DFT results

Q: What does PBEsol give for Ga2AlInO6 (R3)?
A: The lattice constant a is 5.088 Å and the lattice constant c is 13.48 Å.

Q: What does PET-OMat-S (machine-learned potential) give for As substituting for S in B2S2Te (I41md) (1 in 12)?
A: The substitution energy is 1.34 eV.